potassium lanthanum tin oxide (KLaSn$_2$O$_6$) (I$\bar{4}$2m, No. 121), -2% biaxial strain in the (001) plane
functional: DFT-PBEsol
E$_{strain}$: 9.870 meV/atom
mean in-plane stress σ$_∥$ (positive = tensile): -5.866 GPa

Ti2PdNiSi4 (Pm), -1.2% uniaxial strain along [010]
functional: BEEF-vdW
volume: 13.9 Å³/atom

zirconium tungsten nitride (ZrWN$_2$) (P$\bar{6}$, No. 174)
functional: MACE-MPA-0 (machine-learned potential)
formation energy from the elements: -0.82 eV/atom

In2CrO6 (I-42m), on the lattice of In2MoO6
functional: r²SCAN0
calculated bandgap energy: 3.67 eV

In3AuAl2Sb6 (Pmm2)
functional: PET-MAD-S 1.6 (machine-learned potential)
volume: 32.0 Å³/atom

Li3VSSe3 (R3m)
functional: DFT-PBEsol
formation energy from the elements: -0.96 eV/atom

niobium carbide (Nb$_2$C) (P$\bar{3}$m1, No. 164), +1.5% biaxial strain in the (10-10) plane
functional: TM
electronic DOS in a window of about ±0.2 eV centered on the Fermi energy: 0.398 states/eV per atom
Fermi velocity averaged over the Fermi surface: 3.546 10⁵ m/s
E$_{strain}$: 6.550 meV/atom
mean in-plane stress σ$_∥$ (positive = tensile): 5.282 GPa

Li4BaAs2 (R-3m)
functional: DFT (r2SCAN)
orientationally averaged effective hole mass (harmonic average): 0.436 mₑ

intermetallic WRu$_8$ (I4/mmm, No. 139), +4.5% shear strain between [001] and [110]
functional: GFN1-xTB (tight binding)
E$_{strain}$: 16.55 meV/atom
shear stress component: 7.943 GPa

Sc5OsPd4 (P4/mmm)
functional: hybrid DFT (HSE06)
electronic DOS in a window of about ±0.2 eV centered on the Fermi energy: 0.411 states/eV per atom

YZrFe$_2$CGe$_2$ (Cm, No. 8)
functional: DFT-PBEsol
formation energy from the elements: -0.66 eV/atom

L12 ZrPt$_3$
functional: OFR2
electronic DOS in a window of about ±0.2 eV centered on the Fermi energy: 0.168 states/eV per atom

Sr$_2$CaB$_2$Se$_6$ (C2/m, No. 12)
functional: DFT (r2SCAN)
volume: 26.2 Å³/atom

SbP$_5$ (Cm, No. 8)
functional: r²SCAN+rVV10
remark: doubtful: it includes the strain energy of another functional's geometry
formation energy from the elements: 0.11 eV/atom

intermetallic PdZn (Pmmn, No. 59)
functional: DFT-PBEsol
transverse sound velocity v$_t$ of the polycrystalline aggregate: 1.817 km s⁻¹
Debye temperature derived from elastic moduli: 253.7 K

Co3Ga2SnGe (C2/c), no spin
functional: HSE12s
calculated bandgap energy: 0.00 eV

ordered CdSn$_{0.5}$Ge$_{0.5}$P$_2$ (Fmm2, No. 42)
functional: PET-OMat-S+D3(BJ) (machine-learned potential)
volume: 23.7 Å³/atom

rubidium indium titanium chloride (RbIn$_2$TiCl$_6$) (R3, No. 146)
functional: DFT-PBEsol
net magnetization: 0.10 μB per atom

cobalt ruthenium antimonide (CoRu$_2$Sb) (Fm$\bar{3}$m, No. 225)
functional: RPA@PBEsol
remark: doubtful: it includes the strain energy of another functional's geometry
formation energy from the elements: 0.03 eV/atom

Ni6Al5Sn (Cmmm)
functional: MACE-MPA-0 (machine-learned potential)
formation energy from the elements: -0.52 eV/atom

Pb2AuO2I (R-3m)
functional: DFT (LDA)
lowest q = 0 optical phonon frequency ν$_{opt}$ (minus sign if imaginary): 30.84 cm⁻¹

RhGe2 (Fm-3m)
functional: rSCAN
electronic DOS in a window of about ±0.2 eV centered on the Fermi energy: 0.388 states/eV per atom
Fermi velocity averaged over the Fermi surface: 7.829 10⁵ m/s

intermetallic Pt$_2$RhCo$_4$Ni (P4/mmm, No. 123)
functional: DFT-PBEsol
lowest q = 0 optical phonon frequency ν$_{opt}$ (minus sign if imaginary): 96.10 cm⁻¹

Zr2N2O (C2/m)
functional: hybrid DFT (HSE06)
calculated bandgap energy: 2.90 eV